[DFT-HSE06] diamond-cubic Ge (space group Fd-3m, #227), S–Bi complex (S_Ge–Bi_Ge), at the measured lattice, charge 0, spin 1/2, about Cs symmetry, nucleus: Ge with 4 Ge at 2.45 Å, 4.0 Å from the atom with the most spin, mean of 2 alike (remark: this charge is never the stable one; sensitive to the k-mesh; the isotropic part lacks core polarization): principal ⁷³Ge hyperfine value (smallest in size) = -23.0 MHz, principal ⁷³Ge hyperfine value (middle in size) = -23.8 MHz, principal ⁷³Ge hyperfine value (largest in size) = -28.8 MHz